| crystal | symmetry | theory | result |
|---|---|---|---|
| SrMn2P2 | Pnma | r²SCAN+rVV10 | ρ_calc 4.29 g/cm³; E_hull (compound itself excluded from the hull) 43 meV/atom; E_coh 4.15 eV per atom |
| SnS6 | P-1 | r²SCAN+rVV10 | ρ_calc 2.84 g/cm³; E_hull (compound itself excluded from the hull) 23 meV/atom; E_coh 3.33 eV per atom |
| triclinic VSb2Se7 | P-1 | r²SCAN+rVV10 | ρ_calc 5.07 g/cm³; E_hull (compound itself excluded from the hull) 41 meV/atom; E_coh 3.31 eV per atom |
| monoclinic NiCo3S4 | Cm | r²SCAN+rVV10 | ρ_calc 5.30 g/cm³; E_hull (compound itself excluded from the hull) 58 meV/atom; E_coh 4.47 eV per atom; DOS at the Fermi level 0.33 per eV per atom |